Simulation summary

r²SCAN gives Cs2BeTi3O8 [P21] an incompressibility of 36 GPa.
r²SCAN predicts that the Y4O3N2(131) surface [No. 63] has a surface energy γ of 1.24 J/m2.
r2SCAN+rVV10 gives ScSm2Ba3Li3O9 [No. 62] a crystallographic density Dx of 6.31 g cm⁻³ and a signed distance to the hull of all other phases (positive above) of 37 meV per atom.
r²SCAN gives Ga3ZnMo6N2 [No. 155] a net magnetic moment μ of 0.00 Bohr magnetons per atom.
r2SCAN+rVV10 predicts that Cs3ICl2 [No. 123] has a theoretical minimum direct energy gap of 4.40 eV.
r2SCAN+rVV10 gives InCsF3 [No. 225] a heat of formation of -2.77 eV/atom.
r2SCAN+rVV10 predicts that BiLiSe2 [No. 227] has a net magnetic moment μ of 0.00 Bohr magnetons per atom.
r²SCAN predicts that B6AsN4 [No. 147] has a crystallographic density Dx of 2.89 g cm⁻³, a signed distance to the hull of all other phases (positive above) of 129 meV per atom, a cohesive energy of 6.28 eV/atom and an electronic DOS g(EF) of 0.02 per eV per atom.
r²SCAN gives ZnCaLi4 [No. 187] a crystallographic density Dx of 1.69 g cm⁻³, a signed distance to the hull of all other phases (positive above) of 28 meV per atom, a cohesive energy of 1.70 eV/atom and an electronic DOS g(EF) of 0.54 per eV per atom.
r²SCAN predicts that the Hf2Sc2CN3(01-12) surface [No. 166] has a surface energy γ of 1.56 J/m2.
r²SCAN gives FeSi [No. 12] a V/N of 12.2 Å^3/atom.
r2SCAN+rVV10 gives Tl2S [No. 227] a net magnetic moment μ of 0.00 Bohr magnetons per atom.
r²SCAN predicts that the Hf7Ca2O16(2-1-13) surface [No. 163] has a surface energy γ of 1.17 J/m2.
r²SCAN predicts that TaHf2NaN4 [No. 194] has a heat of formation of -1.55 eV/atom.
r²SCAN gives Ta4Sr3O12F2 [No. 166] a heat of formation of -3.41 eV/atom.
r2SCAN+rVV10 gives Ba2O3 [No. 12] a net magnetic moment μ of 0.00 Bohr magnetons per atom.
r²SCAN gives the TlPd4Sb12(110) surface [No. 204] a surface energy γ of 0.48 J/m2.
r²SCAN predicts that Ti4HfN6 [No. 63] has a G-modulus of 169 GPa and an elastic modulus (E) of 419 GPa.
r²SCAN gives a neutral N vacancy in TiSi2N4 [P-3m1] a total magnetic moment change ΔM upon vacancy formation of 0.00 μ_B.
r²SCAN predicts that Gd16Si7O40As [No. 1] has a G-modulus of 57 GPa and an elastic modulus (E) of 150 GPa.
r2SCAN+D4 predicts that Bi3SbS6 [Pmc21] has a V/N of 25.2 Å^3/atom.
HSE06, as a correction to r2SCAN+rVV10 gives the Lu4CaCs2Te8(100) surface [No. 51] an IP (HSE06) of 1.35 eV and a depth of the HSE06 conduction band edge below the vacuum level at the most stable surface of -0.32 eV.
r²SCAN predicts that AlTlAu2Th [No. 129] has a net magnetic moment μ of 0.00 Bohr magnetons per atom.
r2SCAN+rVV10 predicts that the PaAcC2(10-17) surface [No. 166] has a surface energy γ of 1.10 J/m2.
r²SCAN gives the In3AgZr5(0001) surface [No. 193] a surface energy γ of 1.59 J/m2.
r²SCAN predicts that Ti2AgC [P-3m1] has a heat of formation of -0.54 eV/atom.
r²SCAN gives SnGaY2 [No. 11] a V/N of 25.7 Å^3/atom.
r2SCAN+U predicts that W4RuZn3O16 [No. 13] has a crystallographic density Dx of 8.13 g cm⁻³ and a signed distance to the hull of all other phases (positive above) of 37 meV per atom.
r²SCAN gives Ga2Ni15FeSb2 [No. 166] a G-modulus of 91 GPa and an elastic modulus (E) of 237 GPa.
HSE gives Ga2InTe3 [No. 12] a theoretical band gap of 1.73 eV.
r2SCAN+rVV10 predicts that Zn2YNaS4 [No. 164] has a heat of formation of -1.50 eV/atom.
r²SCAN gives GaZn2AgSe4 [No. 121] a heat of formation of -0.69 eV/atom.